We ran B3LYP-D4/C-PCM with no outer waters on [Ti(C6H11NO4)(OH)2] in aqueous solution (distorted octahedral, singlet, ligand bound by 1 alcohol O, 1 alcohol OH, 1 amine N and 1 carboxyl O, protonated at coordinated alcohol O; ligand, in any protonation state: bicinate) and found that its bond length from Ti to the ligand's alcohol O is 1.838 Å, its length of the bond between Ti and the carboxyl O of the ligand is 2.009 Å, its bond length from Ti to the ligand's alcohol OH is 2.267 Å, its Ti–N coordination bond length for the ligand's amine group is 2.309 Å, its smallest Ti–O bond length to a hydroxido ligand is 1.846 Å and its longest Ti–OH bond is 1.853 Å.
We ran transition-state theory on RPBE with PBEsol's prefactor on a lone rhodium adatom at an A step on Rh(111) whose edge has copper in every second site (remark: the same calculation in r2SCAN+rVV10 missed its lab check on barriers; the added element's arrangement is assumed) and found that its step-edge diffusion hop rate per path along the lower side of the step at 25 °C is 0.83 s⁻¹, its step-edge diffusion hop rate per path along the lower side of the step at 100 °C is 310 s⁻¹, its step-edge diffusion hop rate per path along the lower side of the step at 250 °C is 260000 s⁻¹ and its step-edge diffusion hop rate per path along the lower side of the step at 400 °C is 1.1e+07 s⁻¹.
When the reaction Al(C2H5)2* + CoCl2* → Al(C2H5)2Cl* + CoCl* on Al/Co-terminated CoAl(110) is calculated with r²SCAN+rVV10//rev-vdW-DF2 (remark: this method puts whole depositions too far uphill; the energy of spin polarization is rev-vdW-DF2's; the program warned about an electronic state; the slab's lower magnetic state isn't used), the ΔEr (each adsorbed species calculated separately) is 0.07 eV.
When O_{i} migration in Mo in Im-3m, no. 229 is calculated with RPBE on rescaled r²SCAN geometries (remark: the same calculation in r2SCAN missed its lab check on diffusivities; in at least one functional the barrier is too small to resolve), the migration barrier for 3D diffusion without ZPE correction is -0.05 eV and the migration energy Em for three-dimensional diffusion including r2SCAN ZPE is -0.02 eV.
When the gas-phase ion-pair formation e⁻ + As(NH2)3 → As(NH2)2⁺ + NH2⁻ + e⁻ is calculated with PBE0-D3(BJ)//ωB97X-D3(BJ) (remark: not checked against measurements), the reaction threshold energy from thermochemistry at 0 K is 8.75 eV.
We ran r²SCAN + Boltzmann transport with a constant mean free path on Zn2Sr in Imma, no. 74 (crystal structure from r2SCAN, cell edges a, c, b in order of increasing length) (remark: this method missed its lab check; a component's sign depends on the scattering that is assumed; the bands' parts of the mean Hall coefficient nearly cancel, so unequal scattering could change even its sign) and found that its low-field ordinary Hall constant at 295 K for a field applied along the a direction (positive if hole-like) is -2.15 ×10⁻¹⁰ m³/C, its ordinary RH (B ∥ b, B → 0, 295 K) is -0.424 ×10⁻¹⁰ m³/C, its low-field ordinary Hall coeff. (295 K, B ∥ c, n-type negative) is 2.59 ×10⁻¹⁰ m³/C and its ordinary ⟨RH⟩ (295 K, B → 0, orientation average) is 0.005 ×10⁻¹⁰ m³/C.
We ran r²SCAN with half a core hole on an O atom (of a hydroxyl; neighbours Zn at 1.86 Å (which has 3 O), Zn at 1.96 Å (5 O); H at 0.983 Å; 0.98 Å from the defect) at interstitial H (charge +1; as a hydroxyl; nearest metals Zn at 2.3 Å, Zn at 2.4 Å, Ga at 2.5 Å, Ga at 2.8 Å and In at 3.2 Å) in amorphous InGaZnO4 (cooled at 270 K/ps) (1 eV broadening, energy scale calibrated to ZnO's measured peak) (remark: not checked against measurements; a learned potential made the glass) and found that its O K-edge XANES peak height (absolute cross section, peak 1 of 4) is 1.24 Mb, its O K-edge XAS peak cross-section (peak 2 of 4) is 0.98 Mb, its O K-edge NEXAFS cross section at the 3rd of 4 maxima is 0.91 Mb and its σ_peak (O K-edge, peak 4 of 4) is 0.59 Mb.
We ran r²SCAN-D4//ωB97X-D3(BJ) on the dissociative (e,2e) ionization of gas-phase Rh(C2H4)(CO) to C2H4⁺ and neutral Rh(CO) (remark: not checked against measurements) and found that its reaction threshold energy from thermochemistry at 0 K is 11.79 eV.
When an aluminum-on-nitrogen antisite defect (AlN) in AlN (charge 0, spin 1, about C3v symmetry, nucleus: Al with 4 Al at 2.29 to 2.33 Å, part of the defect and with the most spin) is calculated with r²SCAN on HSE06 geometries (remark: the isotropic part lacks core polarization), the ²⁷Al Fermi contact coupling A_iso is 9.07 MHz and the b(²⁷Al) = (A∥ − A_iso)/2 is -31.3 MHz.
When antimony at the gallium position (SbGa) in monoclinic Ga2O3 (Ga_oct site, q = 0) is calculated with DFT (r2SCAN), the off-centre shift of antimony relative to the lattice site is 0.10 Å.
We ran HSE06 band edges on the r²SCAN+rVV10 line-up on a ferroelectric Pca2_1 Hf0.5Zr0.5O2(001) film sandwiched between W(110) electrodes under short-circuit conditions (8 cation planes thick, ordered alloy, bcc W strained to fit the film, single domain, polarization counted from cubic fluorite, with Si in place of all the outermost cations at its top interface, polarized toward the top interface) (remark: this method missed its lab check) and found that its n-type Schottky barrier with polarisation pointing away from the interface is 1.95 eV, its n-type SBH (polarization into the interface) is 1.65 eV, its φBp at the interface where P points from the electrode into the film is 3.83 eV and its hole injection barrier at the electrode to which the polarization points is 4.12 eV.
When the gas-phase dissociative ionization e⁻ + CoMe(CO) → Co(CO) + CH3⁺ + 2 e⁻ is calculated with PBE0-D3(BJ)//ωB97X-D3(BJ) (remark: not checked against measurements), the reaction threshold energy from thermochemistry at 0 K is 12.79 eV.
When the gas-phase addition MoO2Br2 + BCl3 → MoO(BCl2O)Br2Cl is calculated with transition-state theory with Eckart tunneling on PW6B95-D3(BJ)//ωB97X-D3(BJ) (remark: not checked against measurements; may be far slower at low pressure), the log10 of the high-pressure-limit rate constant (cm³ molecule⁻¹ s⁻¹) at 100 °C is -16.7, the log10 of the high-pressure-limit rate constant (cm³ molecule⁻¹ s⁻¹) at 200 °C is -16.4, the log10 of the high-pressure-limit rate constant (cm³ molecule⁻¹ s⁻¹) at 300 °C is -16.2 and the log10 of the high-pressure-limit rate constant (cm³ molecule⁻¹ s⁻¹) at 400 °C is -16.1.
When the gas-phase dissociative electron attachment e⁻ + AlH(SiMe3) → AlH + SiMe3⁻ is calculated with B2GP-PLYP-D3(BJ)//ωB97X-D3(BJ) (remark: not checked against measurements), the reaction threshold energy from thermochemistry at 0 K is 0.76 eV.
When BCl3 adsorbed on bare Al(111) (coverage 0.91 per nm², intact) is calculated with rev-vdW-DF2 (remark: the same calculation in r2SCAN+rVV10 missed its lab check), the adsorption energy (negative if bound) is -0.67 eV.
We ran ωB97X-D3(BJ) on gaseous SiH2Et⁺ (singlet, cation of: ethyldihydridosilicon) and found that its Hirshfeld charge on Si is 0.64 e, its Hirshfeld charge on each terminal H atom bonded to the central Si is 0.01 e and its net Hirshfeld charge on the Et ligand is 0.35 e.